Simulation summary

InP in No. 216, Se on P's site at the In core of the 90° Shockley partial, Burgers vector 1/6⟨112⟩, line along ⟨110⟩, glide plane (111), core structure: glide set, with the double-period reconstruction, one defect per 16.7 Å of line | DFT-r2SCAN | dNN(Se) at the dislocation core, q = +1: 2.69 Å | Löwdin atomic charge of Se at the dislocation core (defect charge state +1): -0.20 e | lowest-energy site to core center distance (q = +1): 0.6 Å | excess Voronoi volume, in the undecorated dislocation core, of the lowest-energy site for defect charge +1: 0.6 %